[r2SCAN] UCoGa5 (P4/mmm): sizes of spin moments (with spin-orbit coupling, U) = 1.99 μB, sizes of spin moments (with spin-orbit coupling, Co) = 0.70 μB
[r2SCAN] Ni2Pt3 (R-3m): sizes of spin moments (with spin-orbit coupling, Ni) = 1.09 μB, sizes of spin moments (with spin-orbit coupling, Pt) = 0.20 μB
[r2SCAN] PtTiHf2 (P4/mmm): sizes of spin moments (with spin-orbit coupling, Ti) = 1.34 μB
[r2SCAN+rVV10] PaLiKCl6 (P-31c): sizes of spin moments (with spin-orbit coupling, Pa) = 0.86 μB, net spin moment (with spin-orbit coupling) = 0.93 μB per formula unit
[r2SCAN] Os2Sr3O9 (R-3m): sizes of spin moments (with spin-orbit coupling, Os) = 0.59 μB
[r2SCAN+U] Cr2MnTeO8 (Cmmm): sizes of spin moments (with spin-orbit coupling, Mn) = 2.55 μB, sizes of spin moments (with spin-orbit coupling, Cr) = 2.34 μB
[r2SCAN] FeWSc (Imma): sizes of spin moments (with spin-orbit coupling, Fe) = 2.27 μB
[r2SCAN] VTa2Te4 (C2/m): sizes of spin moments (with spin-orbit coupling, V) = 2.36 μB
[r2SCAN+rVV10] NpO2Cl (P21/m): sizes of spin moments (with spin-orbit coupling, Np) = 1.60 μB
[r2SCAN] RbNpP2O8 (P-3): sizes of spin moments (with spin-orbit coupling, Np) = 1.65 μB, net spin moment (with spin-orbit coupling) = 1.79 μB per formula unit
[r2SCAN] Hf4Co2Al5 (P2/m): sizes of spin moments (with spin-orbit coupling, Co) = 0.83 μB
[r2SCAN+U+rVV10] Co2Fr6O5 (Cm): sizes of spin moments (with spin-orbit coupling, Co) = 2.34 μB
[r2SCAN] NpNa6O6 (R-3): sizes of spin moments (with spin-orbit coupling, Np) = 0.97 μB, net spin moment (with spin-orbit coupling) = 0.95 μB per formula unit
[r2SCAN] FeNbTa (Ima2): sizes of spin moments (with spin-orbit coupling, Fe) = 1.83 μB
[r2SCAN] Co4Hf3Ge2Si2 (Immm): sizes of spin moments (with spin-orbit coupling, Co) = 0.61 μB, net spin moment (with spin-orbit coupling) = 2.02 μB per formula unit
[r2SCAN+U+rVV10] Sn2CrKBr8 (P-1): sizes of spin moments (with spin-orbit coupling, Cr) = 2.90 μB, net spin moment (with spin-orbit coupling) = 3.00 μB per formula unit